DFT results

dicobalt germanide [Pnma]
functional: r2SCAN meta-GGA
current spin polarization P (majority minus minority): 42 %
min. plasma freq. over all directions: 2.81 eV
maximum plasma frequency over all directions: 3.74 eV
ρ × λ: 15.7 10⁻¹⁶ Ω m²
minimum ρλ over the transport axes: 11.7 10⁻¹⁶ Ω m²
ρ × λ (worst-case axis): 21.5 10⁻¹⁶ Ω m²

B27 YCu
functional: r2SCAN meta-GGA
current spin polarization P (majority minus minority): 0.00 %
min. plasma freq. over all directions: 2.90 eV
maximum plasma frequency over all directions: 3.26 eV
ρ × λ: 20.2 10⁻¹⁶ Ω m²
minimum ρλ over the transport axes: 17.4 10⁻¹⁶ Ω m²
ρ × λ (worst-case axis): 22.0 10⁻¹⁶ Ω m²